Within GGA-PBEsol, tetragonal MnPd3Co3Pt (P4mm, No. 99) (cell parameters taken from MnFe3Co3Pt) is found to have a mean distance to the closest neighbouring atom of 2.463 Å and a mean distance d_avg of the 12 nearest atoms from the Pd site of 2.576 Å.
alpha-CF4 (C2/c, No. 15) (+1.5% biaxial strain parallel to (001), zero out-of-plane strain) was studied in HSE06+D3, where its mean distance to the closest neighbouring atom equals 1.326 Å, its minimum first-shell distance around C equals 1.325 Å and its distance from C to its farthest first-shell neighbor equals 1.326 Å.
Within r²SCAN, orthorhombic Cu3Mo13 (Amm2, No. 38) (+1.5% shear, axes [100] and [001]) is found to have a mean distance to the closest neighbouring atom of 2.636 Å, a minimum first-shell distance around Mo of 2.651 Å and a distance from Mo to its farthest first-shell neighbor of 3.177 Å.
Within GGA-PBEsol, μ-Nb6Co7 (R-3m, No. 166) (+2% uniaxial deformation along [0001], cell otherwise fixed) is found to have a mean distance to the closest neighbouring atom of 2.515 Å, a minimum first-shell distance around Nb of 2.621 Å and a distance from Nb to its farthest first-shell neighbor of 3.105 Å.